PBEsol run on Au2InGaO4 [C2/m] finished: formation energy = -1.09 eV per atom
GLLB-SC run on CsCu2Br3 [Cmcm, orthorhombic], on the lattice of CsCu2I3 finished: electron effective mass = 0.45 electron masses